{"formula": "Co₂PdNi₄", "sg": "R3m", "xc": "r²SCAN", "remark": "doubtful: it includes the strain energy of another functional's geometry", "formation energy per atom [eV atom⁻¹]": 0.1}
{"formula": "MgCdSTe", "sg": "R3m", "case": "(11-20) surface, 10.8 Å film", "xc": "AM05", "remark": "doubtful: it includes the strain energy of another functional's geometry", "γ_surf [J m⁻²]": 0.3}
{"formula": "SnPtS3Te", "sg": "P3m1", "case": "Br substituting for S (site 2 of 3), 1 in 12", "xc": "mBEEF", "mean density of states in a window of roughly ±0.4 eV centred on E_F [states/eV per atom]": 0.420}
{"formula": "CsCl-type TiCo", "case": "Pd(Ti), 1-in-16 replacement", "xc": "DFT-LDA", "remark": "doubtful: it includes the strain energy of another functional's geometry", "substitution energy [eV]": -0.5}
{"formula": "Zr2TiVN4", "sg": "R3m", "xc": "r²SCAN", "length of lattice vector a [angstrom]": 3.113, "cell parameter along the c axis [angstrom]": 30.17}
{"formula": "ordered ZrS₀.₅Se₁.₅", "sg": "Pmn2₁", "case": "sheet, 2L", "xc": "HSEsol", "calculated bandgap energy [eV]": 1.1}
{"formula": "V₇Ru", "sg": "Im-3m", "case": "Vac(Ru)⁰, Ru-rich limit, 32-atom supercell", "xc": "GGA-PBEsol", "formation energy [eV]": 4.4}
{"formula": "SrPdAuGa₂", "sg": "Cmme", "case": "Cd(Pd), 1-in-6 replacement", "xc": "HSE12s", "mean density of states in a window of roughly ±0.4 eV centred on E_F [states/eV per atom]": 0.419}
{"formula": "(100) PdNiAu₆ surface", "sg": "I4/mmm", "case": "10.1 Å thick", "xc": "DFT-LDA", "work function [eV]": 5.3}
{"formula": "Tl₆Cd₂BiSb", "sg": "Pm", "xc": "SevenNet-0 (machine-learned potential)", "remark": "doubtful: it relaxed to a cell whose proportions differ from the given one's by over 8%", "modulus of rigidity (Hill average) [GPa]": 2.72, "E_VRH [GPa]": 7.88, "maximum zone-centre vibrational frequency of the computational cell [cm^-1]": 73.32, "Poisson's ratio (Voigt–Reuss–Hill average)": 0.448, "polycrystalline longitudinal sound velocity [km/s]": 1.716, "polycrystalline shear wave velocity [km/s]": 0.529}
{"formula": "CoCu₆Al", "sg": "R-3m", "xc": "HISS", "net magnetization [μB/atom]": 0.2}
{"formula": "KCuTe", "case": "(11-20) film, thickness ≈ 11 Å, indices referred to the ordered cell, Na substituted for the outermost K", "xc": "HSE", "calculated bandgap energy [eV]": 2.1}